1. BaCa₂Sc₄O₉ (R-3m): mBEEF formation energy -3.47 eV per atom
2. Cs2Al2Se3S (Pm): mBEEF median energy of the optical transitions 7.369 eV
3. ordered CaHf₀.₅Ti₀.₅O₃ (I4/m), under an applied pressure of 6 GPa: GGA-PBEsol (remark: doubtful) mean electron effective mass 1.04 electron masses
4. NbTe₄ (P4/mcc), -0.75% (100) biaxial strain: HSE06 hybrid DFT calculated band gap 0.00 eV [expt.: unstrained NbTe4 (P4/mcc): band gap 0 eV (metallic, no gap)]
5. Co2NiIr2Al5 (P-1), P-1 order: SOGGA11 (remark: doubtful: it includes the strain energy of another functional's geometry) energy relative to the Cm order 2.136 meV/atom
6. Rb₂CaF₂I₂ (I4/mmm): HSE06 hybrid DFT calculated band gap 5.31 eV
7. Se₃S (C2), C2 atomic arrangement with 50% mixed pairs: r2SCAN+D3(BJ) formation energy 0.02 eV per atom
8. MoRu2Ni (P4/mmm): r2SCAN meta-GGA elastic constant C13 242.2 GPa, elastic constant C33 417.6 GPa, elastic constant C44 191.7 GPa, Poisson's ratio (Hill average) 0.282, longitudinal speed of sound in a polycrystal 6.683 km/s, transverse speed of sound in a polycrystal 3.684 km/s